Computed values

| Compound | Symmetry | Theory | ΔHf [eV per atom] |
|---|---|---|---|
| In₁₁MgBa | No. 12 | r²SCAN | -0.17 |
| BiGa₃In₂ | No. 12 | r²SCAN | 0.08 |
| PtHI | No. 40 | r2SCAN+rVV10 | -0.08 |
| CuIrTi₄ | No. 123 | r²SCAN | -0.43 |